Computed values

| Formula | Case | Method | Remark | Result |
|---|---|---|---|---|
| clean (111) surface of silver | recoil ejection of Ag from the surface, kick along the outward normal to the Ag atom, which has 9 Ag-Ag bonds to the surface and is outermost, 0.86 nm² cell at 0 K | PBEsol on r2SCAN geometries | the same calculation in r2SCAN missed its lab check on differences between elements' cohesive energies | frozen-atom removal energy (to take neutral Ag far away with every atom frozen) 3.79 eV |
| one extra Ru atom in a BPSG network with three B and two P to every 14 Si | net charge +2, Fermi energy at midgap, cell average over ground-state sites | HSE06 on r2SCAN geometries | not checked against measurements; the glass is a bond-switching model | solution energy (against a free Ru atom) -1.13 eV |
| adsorbate-free Ir(111) | N atom (in C6H18N3Si; bonded to 2 C and Si) of reacted SiH(NMe2)3 (split into C6H18N3Si (on Ir) and H (on Ir)), adsorbed at an areal density of 0.98/nm² | r2SCAN ΔSCF on r2SCAN+rVV10 geometries | not checked against measurements; other products may be lower | initial-state part of the N 1s shift (relative to N bonded to 2 C and Si in gaseous SiH(NMe2)3, after adding the adsorbate-free surface's work function) 2.06 eV |
| amorphous In-Ga-Zn oxide (In:Ga:Zn = 1:1:4) | Ga atom (neighbours O at 1.80, 1.85, 1.85 and 1.85 Å; nearest metal Zn at 2.90 Å), defect-free, quenched sample 1 | r²SCAN | not checked against measurements; a learned potential made the glass | initial-state Ga 1s binding-energy shift (relative to its element's mean in the defect-free film) -0.11 eV |
| adsorbate-free Mo(110) | Cl atom (in Cl4Ta; bonded to Ta, and to 2 Mo of the surface; one of 2 alike) of the adsorbed product of the step TaCl5 → TaCl4* + Cl*, adsorbed at an areal density of 0.89/nm² | r2SCAN ΔSCF on r2SCAN+rVV10 geometries | its lab check passed, but had no case like this; the product may have lower forms | core-level Cl 2p3/2 binding energy (from the Fermi level, calibrated to one measured line) 199.23 eV |
| non-crystalline In–Ga–Zn oxide with [In]:[Ga]:[Zn] = 2:3:1 | O atom (bonded to 2 Ga and 2 Zn; 2.65 Å from the defect) at an O vacancy holding two H (charge +2; as one H on metal and a hydroxyl; the missing O was bonded to 1 In and 2 Ga; nearest metals Ga at 2.0 Å, In at 2.0 Å, Ga at 2.5 Å, Zn at 3.5 Å and Ga at 3.5 Å) | LAK on r2SCAN geometries | such values missed their lab check; a learned potential made the glass | quadrupole coupling C_Q of ¹⁷O -1.87 MHz |
| rutile-phase TiO$_{2}$ containing 2 Lu in place of Ti and 1 vacant O site per 12 formula units | lowest arrangement found, stress-free, space group Pm, the ideal rutile cell's axes a ≤ b, single domain at 0 K and fixed strain | r2SCAN+rVV10 with PBEsol's Born charges and ε∞ | this method missed its lab check; the rutile cell can't hold a distortion that may lower it; the cell is polar, so this may be a frozen ferroelectric's response; undoped rutile TiO2 comes out much too soft | lowest principal static permittivity 25.3; middle principal static permittivity 55.5; highest principal static permittivity 61.7 |
| gaseous V(NEtMe)3 | name: tris(ethylmethylamido)vanadium | ωB97M-V//ωB97X-D3(BJ) | spin-contaminated | V 3d share of the orbital emptied by vertical ionization 82 %; V 4s share of the orbital emptied by vertical ionization 10 %; root-mean-square radius of the orbital emptied by vertical ionization 1.2 Å |
| NH$_{3}$ adsorbed on Ru(0001) already carrying 7.9 O adatoms per square nanometre | lateral cell area: 1.02 nm² | rev-vdW-DF2 | - | shortest bond from adsorbate N to surface Ru 2.19 Å; N-H bond length within the adsorbate 1.03 Å |
| decomposition of surface-bound CHCCHCHCHC to CCHCHCHC* and CH* on Ru/Si-terminated CsCl-type RuSi (110) | - | optB88-vdW//rev-vdW-DF2 | not checked against measurements | reaction energy (each species adsorbed separately) 0.55 eV |
| amorphous Ga-Zn mixed oxide with a molar Ga-to-Zn ratio of 5:1 | Ga atom (neighbours O at 1.83, 1.86, 1.87 and 1.90 Å; nearest metal Ga at 2.97 Å; 4.62 Å from the defect) at an O vacancy holding one H (charge 0; as H on metal; the missing O was bonded to 3 Ga; nearest metals Ga at 1.7 Å, Ga at 1.8 Å, Ga at 2.0 Å, Ga at 3.2 Å and Ga at 3.5 Å) | r²SCAN | a learned potential made the glass; this form is never the stable one in HSE06 | net s spin on the atom (in its PAW sphere) 0.007 electrons; net p spin on the atom (in its PAW sphere) 0.005 electrons; net d spin on the atom (in its PAW sphere) 0.001 electrons |
| Pca2_1 HfO$_{2}$:(Gd,Ti) with 6.25% Gd and 3.12% Ti on the cation sublattice and 1.56% charge-compensating V_O on the O sublattice | stress-free, single Hf$_{29}$Gd$_{2}$TiO$_{63}$ special quasirandom structure, collective polarization reversal through the Pbcm intermediate with oxygen crossing the cation planes | HSE06 on r2SCAN+rVV10 geometries | not checked against measurements | switching barrier 175.4 meV per formula unit |
| O interstitial near the o-HfO$_{2}$(100)/a-SiO$_{2}$ interface | 6.2 Å into the amorphous SiO2 from interface 2, bonded to 2 Si at charge 0, bonded to 2 Si at charge -2, Fermi level at the VBM of orthorhombic HfO2, against O2 molecules | r²SCAN | one site in one model; its depth differs with its charge; not checked against measurements | formation energy (charge -2) 5.76 eV |
| OH-terminated amorphous SiO$_{2}$ (4.1 OH nm⁻²) | bis(ethylcyclopentadienyl)ruthenium adsorbed on a full inhibitor layer of butyltrihydroxysilane (bound by Si(nBu)(OH)3 + H* → SiC4H11O2* + H2O; 2.8 per nm²), supercell area 1.45 nm², p$_{gas}$ = 10 Pa | transition-state theory on rev-vdW-DF2//r2SCAN+rVV10 | not checked against measurements; one patch of a glass that a learned potential made; the slab has a lower form; with estimated vibrations | log10 of the equilibrium fractional coverage by the intact molecule, ignoring reactions (250 °C) -7.8 |
| gas-phase dissociative electron attachment e⁻ + TaCl4(StBu) → TaCl4⁻ + StBu | - | PBE0-D3(BJ)//ωB97X-D3(BJ) | not checked against measurements; a ground state's spin is unsure | thermochemical threshold energy at 0 K 0.96 eV |
| gas-phase ion-pair formation e⁻ + Te(vinyl) → Te⁻ + C2H3⁺ + e⁻ | - | r2SCAN-D4//ωB97X-D3(BJ) | not checked against measurements | thermochemical threshold energy at 0 K 9.40 eV |
| interstitial Na atom in sp²-bonded a-BN | q = +1, mean over supercells | PBEsol on r2SCAN geometries | not checked against measurements; the glass is a bond-switching model | barrier to migrate 10 Å from its lowest site 1.35 eV |
| amorphous InGaZnO4 of low density (4.75 g/cm³) | Zn atom (bonded to 5 O at 1.90 to 2.37 Å), defect-free, quenched sample 2 | LAK on r2SCAN geometries | such values missed their lab check; a learned potential made the glass | quadrupole coupling C_Q of ⁶⁷Zn 16.2 MHz |
| a-Si$_{3}$N$_{4}$ with 4.3 NH$_{2}$/nm² and 4.3 NH/nm² | reaction [C6H5S]* + MoCl5 → Cl* + [C6H5S]MoCl4 at a full inhibitor layer of benzenethiol (bound by PhSH + NH2* → C6H5S* + NH3; 3.4 per nm²), slab cell with a surface area of 1.16 nm² | optB88-vdW//r2SCAN+rVV10 | not checked against measurements; from a constrained structure, not a true saddle; its edge-sharing tetrahedra may be unusually reactive; one patch of a glass that a learned potential made; the slab has a lower form | transition-state energy (relative to the separated reactants) 0.50 eV; activation barrier (from the adsorbed state) 1.25 eV |
| interstitial Cd atom in amorphous hydrogenated silicon nitride, a-SiN:H, containing 20 at.% H | total cell charge +2, mean over cells of the lowest-energy site | r²SCAN | the glass is a bond-switching model | Bader charge of Cd 1.21 e; net spin moment 0 μB |
| 5-layer stack of BN in Ab Ca Bc Ca Ab stacking | bottom-up stacking notation, uppercase anions | r2SCAN+rVV10 | not checked against measurements | mean electrostatic potential at layer 2's atoms minus layer 1's (from the bottom) -93.9 mV; electron transfer upward from layer 1 to layer 2 2.94 ×10¹² cm⁻²; mean electrostatic potential at layer 3's atoms minus layer 2's (from the bottom) -118.7 mV; electron transfer upward from layer 2 to layer 3 3.25 ×10¹² cm⁻²; mean electrostatic potential at layer 4's atoms minus layer 3's (from the bottom) 118.7 mV; electron transfer upward from layer 3 to layer 4 -3.25 ×10¹² cm⁻² |
| cubic strontium titanium oxide | Cr substituting for Sr (Cr$_{Sr}$) | HSE | a further charge may be stable; this method missed its lab check | highest stable charge 3 e; lowest stable charge 0.00 e |
| the aqueous cleavage of the Si-N bond of Si(NH2)F2-NHSiH3 (a cluster model of silicon nitride) by H3PO4 | 3 further explicit waters, etchant at 1 mol/L, associative path | PBE0-D3(BJ)/SMD//B3LYP-D4 | this method missed its lab check; in ωB97M-V/SMD it lies below a neighboring minimum, so is no barrier from that side | Gibbs energy of the third transition state relative to the separated reactants (H transfer, 25 °C) -20.4 kJ/mol; Gibbs energy of the fourth transition state relative to the separated reactants (2 H transfers, 25 °C) -55.1 kJ/mol |
| the reaction Ti(CH3)* → Ti* + CH3* on Si-terminated C54-TiSi2(111) | - | harmonic transition-state theory on RPBE//rev-vdW-DF2 | - | log10 of the forward rate constant in s⁻¹ (200 °C) 7.3; log10 of the forward rate constant in s⁻¹ (300 °C) 8.0; log10 of the forward rate constant in s⁻¹ (400 °C) 8.5; log10 of the backward rate constant in s⁻¹ (300 °C, per site at unit coverages) 12.1 |
| m-ZrO$_{2}$($\bar{1}$11) fluorinated to 18.0 F per nm² | ligand transfer F* + TiCl4 → Cl* + TiFCl3, which hands Cl to a top Zr atom (originally bonded to 5 F and 3 O), A = 1.33 nm² per surface cell | r2SCAN+rVV10 | other bonds change too; the product has a lower form; the starting site has a lower form; the surface is metastable, as it has a lower form | length of the new Cl-Zr bond in the product 2.60 Å |
| formation of ZrCl(OH)$_{3}$ and Zr(OH)$_{4}$ from HCl and Zr(OH)$_{3}$(OZr(OH)$_{3}$) in an aqueous medium | un-ionized molecules at 1 M in pure water, without explicit solvation | PBE0-D3(BJ)/SMD//B3LYP-D4 | checked against only a few measurements | Gibbs energy of reaction at 25 °C -38.6 kJ/mol |
| zincblende AlN containing substitutional Ti (4.17 at.%, cation basis) and C (4.17 at.%, anion basis) | no applied stress, one SQS realization with cell contents Al$_{46}$Ti$_{2}$C$_{2}$N$_{46}$ | r2SCAN+rVV10 | - | effective coordination number of N 4.0; mean bond length of N 1.896 Å |
| N on O's site in amorphous In-Ga-Zn oxide (In:Ga:Zn = 10:1:1) | at an O site originally bonded to In at 2.11 Å, In at 2.18 Å, In at 2.20 Å, In at 2.44 Å, Fermi level at the conduction band minimum, against ½N2 and ½O2 | HSE | a learned potential made the glass; not checked against measurements, and a related check on crystals missed; a single hole may be bound too weakly; one site in one model | formation energy (charge 0) 4.66 eV |
| clean copper (111) surface | reaction HfCp(NMe2)3 → C11H22HfN3* + H* (by C-H scission; HfCp(NMe2)3 = (cyclopentadienyl)tris(dimethylamido)hafnium) at a full inhibitor layer of benzotriazole (bound by benzotriazole → C6H4N3* + ½ H2; 4.7 per nm²), less one molecule per cell,, slab cell with a surface area of 1.48 nm² | optB88-vdW//r2SCAN+rVV10 | not checked against measurements; the inhibitors move aside, over an unknown barrier | transition-state energy (relative to the separated reactants) 1.32 eV; activation barrier (from the adsorbed state) 2.37 eV; shift of the transition-state energy by the inhibitor (inhibited less uninhibited surface, each at its best site) 1.85 eV |
| Si$_{44}$N$_{62}$H$_{26}$ supercell representing amorphous SiN:H with 20 at% H | one H2O molecule, lowest-energy solute site in one amorphous cell, centred 2.06 Å from the nearest atom of the solute-free host, minimum solute–host separation r(H–H) = 1.69 Å | rev-vdW-DF2 on r2SCAN+rVV10 geometries | not checked against measurements; the glass is a bond-switching model; for the intact gas, which may also react with the glass | solution energy (from the free gas, negative if bound) -0.55 eV |
| LuMo$_{6}$Se$_{8}$ Chevrel phase | r2SCAN lattice parameters and atomic positions | r2SCAN + Boltzmann transport with a constant mean free path | this method missed its lab check; the mean Hall coefficient's sign depends on the scattering that is assumed; the bands' parts of the mean Hall coefficient nearly cancel, so unequal scattering could change even its sign; so anisotropic that a polycrystal's value can lie far from the mean | ordinary weak-field Hall coefficient at 295 K (negative if electron-like) (field along a) 9.79 ×10⁻¹⁰ m³/C; ordinary weak-field Hall coefficient at 295 K (negative if electron-like) (field along c) -20.5 ×10⁻¹⁰ m³/C; ordinary weak-field Hall coefficient at 295 K (negative if electron-like) (averaged over directions) -0.309 ×10⁻¹⁰ m³/C |
| splitting of adsorbed SiF$_{3}$CH$_{3}$ into adsorbed SiF$_{2}$CH$_{3}$ and one F adatom on the Si-terminated (112) face of tetragonal MoSi$_{2}$ precovered with fluorine at an areal density of 14.5 atoms/nm² | lateral cell area: 1.24 nm² | harmonic transition-state theory on rev-vdW-DF2 | this method missed its lab check on clean surfaces' barriers; the layer has a lower arrangement that the search missed; the surface itself rearranges; counts from the reactant's rearranged layer; the top may be too high, as its layer is in a higher form than the reactant's; may include a further rebuilding of the surface | log10 of the reaction probability per collision from the gas (300 °C, if the layer doesn't block it) -22.3 |